Relaxed structures from a DFT study of interstitial Ag at the Cd core of the 30° Shockley partial in CdTe (F-43m)

They can include metastable forms and reference structures, such as a clean host or a free molecule. Learned potentials proposed many of the starting structures, and made any amorphous part.

The defect in the dipole's cell (AgCd288Te288), relaxed in r2SCAN:
577
Lattice="24.8616 -22.7179 1.0841 23.4425 22.7179 -1.3517 0 0 18.5481" pbc="T T T"
Cd 33.179 11.878 -0.664
Cd 17.099 11.745 -0.553
Te 17.131 14.61 -0.55
Te 27.888 7.093 -0.455
Cd 30.543 8.068 -0.528
Te 22.481 10.843 -0.488
Te 30.52 10.891 -0.55
Cd 25.156 11.803 -0.488
Te 25.175 14.641 -0.462
Cd 19.825 15.553 -0.471
Cd 27.852 15.614 -0.504
Cd 27.954 4.265 -0.36
Cd 22.49 7.998 -0.45
Te 19.883 18.405 -0.388
Te 27.898 18.447 -0.419
Cd 22.58 19.372 -0.37
Te 30.875 -0.493 -0.134
Cd 17.448 0.372 -0.056
Cd 25.508 0.475 -0.14
Cd 33.486 0.533 -0.132
Te 20.35 -4.252 0.126
Cd 23.004 -3.31 0.058
Cd 31.051 -3.319 0.088
Te 33.913 -8.109 0.247
Te 36.676 -4.187 0.182
Te 17.763 -8.035 0.345
Cd 36.647 -7.129 0.327
Cd 15.043 -3.246 0.344
Cd 12.416 -7.072 0.615
Cd 39.477 -3.347 0.629
Te 9.738 -8.029 0.733
Te 12.399 -4.278 0.69
Cd 7.136 -3.28 0.849
Te 39.6 -0.482 0.907
Te 47.589 -0.501 0.857
Cd 44.946 0.47 0.92
Te 7.233 -0.448 0.963
Cd 4.598 0.499 1.088
Te 4.871 3.333 1.328
Cd 7.594 4.247 1.337
Cd 39.956 4.384 1.324
Te 7.655 7.105 1.442
Te 39.927 7.184 1.408
Cd 37.232 0.767 1.569
Te 13.12 3.175 1.616
Te 37.253 3.52 1.639
Cd 10.378 7.953 1.561
Cd 34.538 8.14 1.63
Te 34.531 10.947 1.646
Cd 13.091 11.772 1.64
Te 15.766 7.029 1.734
Cd 15.779 4.16 1.783
Te 31.901 7.123 1.787
Cd 18.445 7.967 1.82
Te 18.449 10.826 1.775
Te 26.506 10.867 1.83
Cd 21.13 11.771 1.828
Cd 29.174 11.838 1.773
Te 21.159 14.621 1.848
Te 29.182 14.665 1.807
Te 21.266 3.299 1.934
Cd 31.936 4.305 1.871
Te 23.861 7.079 1.875
Cd 26.527 8.034 1.862
Cd 23.843 15.582 1.86
Te 23.898 18.423 1.943
Cd 26.584 19.402 1.907
Cd 13.597 0.302 1.987
Te 29.311 3.301 1.965
Cd 23.928 4.241 1.968
Te 26.868 -0.486 2.188
Te 34.867 -0.498 2.197
Cd 21.506 0.473 2.172
Cd 29.508 0.48 2.17
Te 18.872 -0.487 2.258
Cd 24.4 -18.446 2.444
Te 24.371 -4.258 2.38
Te 32.495 -4.26 2.444
Cd 27.03 -3.315 2.37
Te 21.713 -19.419 2.515
Te 24.468 -15.609 2.53
Cd 27.155 -14.664 2.504
Te 27.17 -11.819 2.526
Te 21.777 -8.029 2.543
Te 29.836 -8.044 2.495
Cd 24.445 -7.091 2.487
Cd 19.003 -3.309 2.453
Cd 35.234 -3.338 2.509
Cd 19.174 -14.614 2.624
Te 35.26 -11.884 2.645
Cd 21.818 -10.856 2.57
Cd 29.854 -10.898 2.558
Cd 32.515 -7.17 2.592
Te 16.368 -4.286 2.628
Te 19.143 -11.798 2.667
Te 37.955 -8.064 2.668
Cd 16.418 -7.094 2.672
Cd 13.771 -10.845 2.85
Te 13.752 -8.037 2.916
Cd 40.664 -7.177 2.853
Te 40.727 -4.309 2.961
Cd 43.441 -3.369 3.029
Cd 11.123 -3.277 3.036
Cd 8.412 -7.073 3.06
Te 8.44 -4.255 3.149
Te 43.598 -0.519 3.229
Cd 40.995 0.527 3.238
Te 11.188 -0.473 3.327
Cd 8.578 0.533 3.263
Te 3.267 -0.474 3.399
Cd 0.62 0.48 3.452
Te 41.186 3.328 3.628
Te 8.949 3.343 3.663
Cd 38.59 8.125 3.741
Cd 11.721 4.164 3.867
Te 11.707 7.034 3.902
Te 35.902 7.222 3.939
Cd 35.858 4.429 3.971
Cd 14.404 7.941 4.05
Te 14.414 10.819 3.977
Cd 33.179 11.88 3.973
Te 17.213 3.278 4.145
Cd 30.542 8.069 4.108
Te 30.52 10.892 4.087
Cd 17.1 11.751 4.092
Cd 25.158 11.806 4.15
Te 17.133 14.613 4.095
Cd 27.853 15.616 4.133
Te 33.288 3.324 4.194
Cd 19.88 4.218 4.242
Te 19.819 7.065 4.152
Te 27.888 7.092 4.18
Cd 22.494 8.005 4.19
Te 22.483 10.848 4.15
Te 25.176 14.644 4.175
Cd 19.826 15.551 4.17
Te 27.899 18.448 4.215
Te 25.304 3.3 4.297
Cd 27.953 4.263 4.277
Te 19.895 18.402 4.261
Cd 22.589 19.372 4.273
Te 14.904 -0.505 4.497
Te 22.871 -0.482 4.499
Te 30.881 -0.496 4.498
Cd 25.515 0.474 4.499
Cd 33.497 0.524 4.518
Cd 17.524 0.468 4.58
Cd 28.408 -18.448 4.735
Te 28.406 -4.274 4.693
Cd 23.015 -3.31 4.697
Te 25.71 -19.404 4.757
Cd 20.432 -18.43 4.843
Te 28.488 -15.602 4.819
Cd 25.826 -10.877 4.845
Te 25.8 -8.037 4.807
Cd 28.475 -7.119 4.817
Te 20.364 -4.261 4.769
Te 36.634 -4.218 4.845
Cd 31.051 -3.314 4.813
Te 20.469 -15.603 4.934
Cd 31.189 -14.687 4.851
Cd 23.15 -14.649 4.854
Te 23.148 -11.815 4.885
Te 31.21 -11.828 4.868
Te 33.926 -8.059 4.888
Cd 20.428 -7.084 4.867
Cd 15.025 -3.282 4.945
Cd 17.801 -10.856 4.995
Cd 33.907 -10.934 4.956
Te 17.767 -8.042 4.986
Cd 36.61 -7.103 4.971
Te 15.121 -11.784 5.156
Cd 12.418 -7.082 5.251
Te 12.393 -4.278 5.349
Cd 39.343 -3.372 5.261
Te 9.737 -8.025 5.371
Cd 7.139 -3.285 5.478
Te 39.596 -0.499 5.542
Te 47.588 -0.5 5.496
Te 7.249 -0.451 5.588
Cd 44.944 0.469 5.559
Cd 4.612 0.5 5.723
Cd 12.493 0.296 5.827
Te 4.882 3.333 5.964
Cd 7.61 4.242 5.996
Cd 39.956 4.387 5.964
Te 39.928 7.187 6.047
Te 7.661 7.098 6.088
Cd 37.241 0.771 6.203
Te 13.037 3.162 6.185
Cd 10.383 7.947 6.239
Te 37.254 3.524 6.276
Cd 34.537 8.14 6.266
Te 34.532 10.948 6.282
Cd 13.071 11.781 6.282
Cd 15.746 4.066 6.441
Te 15.743 6.965 6.376
Te 31.9 7.122 6.423
Te 18.441 10.805 6.414
Cd 29.174 11.835 6.41
Te 29.179 14.662 6.444
Cd 31.936 4.304 6.504
Te 23.865 7.079 6.512
Cd 18.412 7.941 6.462
Cd 26.53 8.034 6.497
Te 26.506 10.867 6.466
Cd 21.12 11.76 6.468
Te 21.158 14.611 6.488
Cd 23.84 15.577 6.499
Cd 26.589 19.399 6.546
Te 21.274 3.298 6.576
Te 29.311 3.297 6.6
Cd 23.934 4.242 6.606
Te 23.903 18.419 6.584
Te 26.874 -0.492 6.824
Te 34.879 -0.498 6.839
Cd 21.516 0.47 6.805
Cd 29.517 0.475 6.809
Te 18.883 -0.481 6.889
Te 24.377 -4.258 7.02
Cd 27.04 -3.324 7.01
Cd 24.398 -18.446 7.081
Cd 27.155 -14.662 7.138
Te 29.848 -8.043 7.133
Cd 24.446 -7.092 7.124
Te 32.508 -4.276 7.066
Cd 35.197 -3.36 7.124
Cd 18.986 -3.307 7.071
Te 21.713 -19.42 7.153
Te 24.468 -15.609 7.165
Te 27.171 -11.818 7.161
Cd 21.819 -10.855 7.209
Cd 29.855 -10.895 7.18
Te 21.778 -8.028 7.185
Cd 32.532 -7.141 7.19
Cd 19.176 -14.614 7.263
Te 35.252 -11.89 7.273
Te 19.144 -11.798 7.307
Te 37.952 -8.061 7.298
Cd 16.418 -7.079 7.301
Te 16.354 -4.275 7.258
Cd 13.771 -10.842 7.485
Cd 40.652 -7.161 7.49
Te 13.755 -8.035 7.554
Te 40.707 -4.295 7.568
Cd 8.407 -7.074 7.7
Cd 43.421 -3.368 7.658
Cd 11.083 -3.217 7.667
Te 8.425 -4.26 7.788
Te 43.594 -0.518 7.866
Cd 8.645 0.425 7.902
Cd 40.986 0.518 7.872
Te 3.272 -0.476 8.03
Cd 0.625 0.48 8.087
Te 11.234 -0.486 8.158
Te 8.932 3.279 8.312
Te 41.184 3.321 8.264
Cd 38.589 8.128 8.378
Cd 11.705 4.024 8.524
Te 11.713 6.943 8.549
Cd 35.857 4.429 8.607
Te 35.902 7.223 8.575
Te 14.407 10.809 8.606
Cd 33.179 11.878 8.61
Cd 14.383 7.932 8.672
Cd 30.543 8.068 8.744
Te 30.52 10.891 8.724
Cd 17.092 11.749 8.722
Te 17.128 14.613 8.725
Te 17.202 3.226 8.79
Te 33.287 3.327 8.83
Te 19.817 7.052 8.784
Te 27.888 7.093 8.817
Cd 22.49 7.998 8.824
Te 22.483 10.842 8.787
Cd 25.157 11.802 8.787
Te 25.176 14.64 8.813
Cd 19.82 15.552 8.803
Cd 27.853 15.614 8.77
Te 25.306 3.297 8.934
Cd 19.853 4.202 8.871
Cd 27.954 4.264 8.909
Te 19.884 18.403 8.888
Te 27.9 18.446 8.856
Cd 22.58 19.372 8.905
Te 14.865 -0.557 8.96
Te 22.868 -0.48 9.14
Te 30.878 -0.509 9.137
Cd 25.515 0.47 9.13
Cd 33.486 0.525 9.14
Cd 17.448 0.372 9.218
Te 28.421 -4.265 9.334
Cd 23.004 -3.31 9.327
Te 25.711 -19.404 9.393
Cd 28.409 -18.449 9.367
Te 25.804 -8.037 9.443
Cd 28.477 -7.109 9.442
Te 20.349 -4.252 9.399
Cd 31.097 -3.348 9.361
Cd 20.429 -18.434 9.48
Te 28.485 -15.602 9.453
Cd 23.152 -14.651 9.49
Cd 31.181 -14.677 9.482
Te 23.151 -11.817 9.522
Te 31.212 -11.821 9.497
Cd 25.829 -10.877 9.48
Te 33.918 -8.046 9.513
Cd 20.423 -7.075 9.503
Te 36.628 -4.214 9.472
Te 20.471 -15.606 9.572
Cd 33.91 -10.914 9.571
Cd 17.799 -10.85 9.631
Te 17.762 -8.034 9.619
Cd 36.604 -7.098 9.597
Cd 15.043 -3.246 9.618
Te 15.12 -11.781 9.792
Cd 12.416 -7.073 9.889
Cd 39.34 -3.385 9.884
Te 9.738 -8.029 10.007
Te 12.399 -4.278 9.964
Cd 7.138 -3.28 10.124
Te 47.588 -0.5 10.131
Te 39.593 -0.506 10.18
Te 7.233 -0.448 10.238
Cd 44.944 0.468 10.194
Cd 4.599 0.499 10.362
Te 4.872 3.333 10.602
Cd 7.595 4.247 10.611
Cd 39.955 4.385 10.597
Te 7.655 7.103 10.715
Te 39.927 7.185 10.682
Cd 37.24 0.769 10.833
Cd 10.373 7.967 10.825
Te 13.121 3.173 10.889
Te 37.252 3.522 10.911
Cd 34.537 8.141 10.904
Te 34.531 10.948 10.92
Cd 13.075 11.776 10.914
Te 15.766 7.029 11.007
Te 18.449 10.826 11.046
Cd 29.175 11.837 11.047
Cd 15.779 4.162 11.057
Cd 31.937 4.306 11.139
Te 23.862 7.078 11.149
Te 31.901 7.124 11.06
Cd 18.445 7.968 11.093
Cd 26.528 8.032 11.134
Te 26.507 10.866 11.104
Cd 21.13 11.771 11.102
Te 21.159 14.62 11.121
Te 29.183 14.665 11.082
Cd 23.842 15.581 11.134
Te 21.267 3.299 11.208
Te 29.31 3.305 11.235
Cd 23.93 4.24 11.24
Te 23.899 18.422 11.217
Cd 26.584 19.402 11.182
Cd 13.598 0.302 11.261
Cd 21.507 0.472 11.444
Cd 29.512 0.485 11.429
Te 18.873 -0.487 11.531
Te 26.873 -0.49 11.459
Te 34.875 -0.498 11.467
Cd 27.027 -3.323 11.63
Cd 24.4 -18.446 11.717
Te 24.367 -4.26 11.651
Te 32.508 -4.279 11.686
Cd 35.198 -3.359 11.749
Cd 19.003 -3.309 11.725
Te 21.714 -19.421 11.79
Te 24.469 -15.609 11.803
Cd 27.156 -14.664 11.775
Te 27.171 -11.819 11.798
Cd 21.817 -10.856 11.842
Cd 29.856 -10.897 11.808
Te 21.777 -8.03 11.817
Te 29.846 -8.044 11.764
Cd 24.446 -7.093 11.756
Cd 32.53 -7.144 11.818
Cd 19.174 -14.614 11.897
Te 35.25 -11.877 11.892
Te 19.142 -11.798 11.941
Te 37.952 -8.064 11.926
Cd 16.418 -7.093 11.946
Te 16.368 -4.285 11.902
Cd 13.771 -10.844 12.124
Cd 40.652 -7.162 12.123
Te 13.752 -8.036 12.19
Te 40.703 -4.295 12.201
Cd 8.412 -7.073 12.334
Cd 43.418 -3.369 12.291
Cd 11.123 -3.277 12.31
Te 8.441 -4.256 12.423
Te 43.594 -0.519 12.502
Cd 8.579 0.532 12.537
Cd 40.986 0.518 12.5
Te 11.189 -0.473 12.601
Te 3.266 -0.474 12.673
Cd 0.62 0.48 12.725
Te 8.949 3.343 12.938
Te 41.183 3.32 12.9
Cd 38.59 8.127 13.014
Cd 11.721 4.165 13.137
Cd 35.858 4.431 13.241
Te 11.707 7.035 13.164
Te 35.903 7.224 13.212
Te 14.414 10.82 13.245
Cd 33.18 11.88 13.248
Cd 14.404 7.942 13.322
Te 17.214 3.278 13.418
Te 19.82 7.065 13.426
Cd 30.543 8.069 13.382
Te 22.483 10.848 13.424
Te 30.521 10.892 13.361
Cd 17.1 11.754 13.36
Cd 25.159 11.805 13.424
Te 17.13 14.616 13.36
Te 25.176 14.643 13.449
Cd 19.824 15.552 13.441
Cd 27.854 15.616 13.407
Te 33.287 3.332 13.467
Cd 19.881 4.218 13.516
Cd 27.953 4.263 13.547
Te 27.889 7.092 13.454
Cd 22.495 8.005 13.464
Te 19.887 18.403 13.521
Te 27.899 18.448 13.49
Cd 22.583 19.372 13.542
Te 25.305 3.3 13.57
Te 14.904 -0.505 13.771
Te 22.871 -0.482 13.772
Te 30.873 -0.469 13.774
Cd 25.515 0.474 13.762
Cd 33.499 0.531 13.765
Cd 31.011 -3.295 13.866
Cd 17.524 0.468 13.853
Te 25.71 -19.404 14.031
Cd 28.408 -18.448 14.009
Te 20.364 -4.261 14.043
Te 28.383 -4.276 13.971
Cd 23.015 -3.31 13.967
Cd 20.428 -18.433 14.115
Te 28.488 -15.602 14.091
Cd 23.149 -14.651 14.126
Cd 31.189 -14.688 14.121
Te 31.21 -11.828 14.13
Cd 25.824 -10.879 14.114
Te 33.923 -8.058 14.142
Te 25.798 -8.039 14.08
Cd 20.428 -7.084 14.139
Cd 28.474 -7.123 14.069
Te 36.625 -4.219 14.102
Te 20.468 -15.606 14.208
Te 23.146 -11.817 14.158
Cd 33.906 -10.934 14.2
Cd 36.608 -7.103 14.221
Cd 15.026 -3.282 14.219
Cd 17.801 -10.856 14.269
Te 17.768 -8.041 14.26
Te 15.121 -11.782 14.43
Cd 12.419 -7.081 14.526
Cd 39.336 -3.375 14.511
Te 9.737 -8.025 14.646
Te 12.394 -4.278 14.624
Cd 7.14 -3.285 14.752
Te 39.597 -0.504 14.816
Te 47.585 -0.501 14.769
Cd 44.942 0.468 14.83
Te 7.249 -0.451 14.862
Cd 4.612 0.5 14.996
Cd 12.493 0.298 15.101
Te 4.882 3.333 15.238
Cd 39.954 4.387 15.232
Cd 7.61 4.242 15.269
Te 39.928 7.186 15.319
Te 7.66 7.1 15.361
Cd 37.245 0.769 15.471
Te 13.036 3.164 15.458
Te 37.251 3.522 15.548
Cd 10.388 7.933 15.503
Cd 34.537 8.141 15.54
Te 15.743 6.965 15.648
Te 34.532 10.948 15.557
Cd 13.087 11.778 15.555
Cd 15.746 4.066 15.714
Te 31.9 7.124 15.698
Cd 18.413 7.942 15.734
Te 18.441 10.806 15.683
Te 26.506 10.867 15.741
Cd 21.121 11.761 15.74
Cd 29.174 11.835 15.685
Te 29.179 14.662 15.718
Te 21.275 3.298 15.85
Cd 31.935 4.306 15.778
Te 23.865 7.079 15.786
Cd 26.531 8.033 15.772
Te 21.156 14.613 15.759
Cd 23.84 15.578 15.771
Cd 26.587 19.399 15.819
Te 29.309 3.303 15.876
Cd 23.935 4.242 15.879
Te 23.9 18.42 15.854
Te 26.865 -0.485 16.099
Te 34.87 -0.484 16.109
Cd 21.517 0.47 16.078
Cd 29.503 0.483 16.086
Te 18.883 -0.48 16.163
Te 24.372 -4.258 16.296
Te 32.447 -4.256 16.288
Cd 18.988 -3.307 16.345
Cd 27.029 -3.313 16.287
Cd 35.183 -3.331 16.345
Te 21.711 -19.421 16.426
Cd 24.397 -18.447 16.354
Te 24.466 -15.61 16.439
Cd 27.152 -14.665 16.409
Te 27.167 -11.82 16.434
Cd 29.85 -10.9 16.432
Te 29.83 -8.045 16.407
Cd 32.51 -7.173 16.417
Cd 24.445 -7.091 16.395
Cd 19.175 -14.614 16.535
Te 35.265 -11.897 16.519
Cd 21.819 -10.855 16.482
Te 21.777 -8.029 16.459
Te 16.355 -4.275 16.533
Te 19.144 -11.798 16.581
Te 37.95 -8.061 16.557
Cd 16.419 -7.079 16.575
Cd 13.771 -10.842 16.76
Te 13.755 -8.034 16.828
Cd 40.658 -7.172 16.763
Te 40.707 -4.301 16.822
Cd 43.427 -3.37 16.923
Cd 11.084 -3.216 16.941
Cd 8.407 -7.074 16.974
Te 8.425 -4.259 17.062
Te 43.595 -0.521 17.14
Cd 40.993 0.527 17.133
Cd 8.645 0.425 17.176
Te 3.271 -0.476 17.304
Te 11.234 -0.485 17.432
Cd 0.623 0.478 17.359
Te 41.184 3.326 17.535
Te 8.931 3.28 17.586
Cd 38.589 8.127 17.651
Cd 11.705 4.022 17.798
Te 11.712 6.943 17.823
Te 35.902 7.222 17.85
Cd 35.86 4.429 17.881
Cd 14.384 7.925 17.946
Te 14.411 10.806 17.88
Te 17.201 3.226 18.063
Te 33.287 3.331 18.106
Cd 19.852 4.202 18.145
Te 19.816 7.053 18.057
Te 14.864 -0.556 18.234
Te 25.305 3.301 18.21
Te 22.865 -0.481 18.415
Cd 28.406 -18.453 18.641
Ag 33.942 -5.235 18.595
Te 28.403 -4.271 18.612
Te 25.708 -19.405 18.666
Te 28.477 -15.606 18.727
Te 25.796 -8.039 18.718
Cd 28.466 -7.114 18.721
Cd 20.431 -18.431 18.753
Te 20.47 -15.605 18.845
Cd 23.152 -14.651 18.765
Cd 31.173 -14.691 18.756
Te 23.15 -11.817 18.796
Te 31.182 -11.827 18.772
Cd 33.907 -11.096 18.844
Cd 25.828 -10.879 18.755
Cd 20.423 -7.075 18.777
Cd 17.799 -10.85 18.905
Te 15.12 -11.782 19.066
